Computed values

crystal; system; method; remark; result
rearranged form of fluorinated hexagonal La2O3(0001), with F, after replacing 3.3 O per nm² by 2 F each; reaction O(surface) + F2(g) → 2 F(surface) + 1/2 O2(g), 1.20 nm^2 surface supercell; r2SCAN+rVV10; "not checked against measurements; a rebuilt layer, which a real surface needn't reach; the slab may be too thin"; mean reaction energy between zero coverage and this coverage -5.58 eV
an adlayer of atomic Si on Al/Cu-terminated θ-CuAl2(101); 1.41 nm² cell; r2SCAN+rVV10//rev-vdW-DF2; not checked against measurements; "average formation energy per adsorbate with respect to SiH4 and H2 gases, 0.7 adsorbates/nm² -0.05 eV; average formation energy per adsorbate with respect to SiH4 and H2 gases, 4.3 adsorbates/nm² -0.40 eV"
bilayer of HfSSe (S-Hf-Se from the bottom) in AbC BaC stacking; site order: bottom to top, uppercase = anion; rev-vdW-DF2 with spin-orbit coupling; not checked against measurements; calculated energy band gap 0.5 eV
Si2H6* + Cl* → SiH3SiH2* + HCl* on Co/Si-terminated CoSi(100) with 8.5 Cl/nm² precoverage; cell cross-section 1.17 nm^2; RPBE//rev-vdW-DF2; "the surface itself rearranges; the layer rearranges into a higher form than its reference, and a lower one may exist; it binds differently on the clean surface"; ΔEa,app (covered − clean), with gas-phase reference states 5.07 eV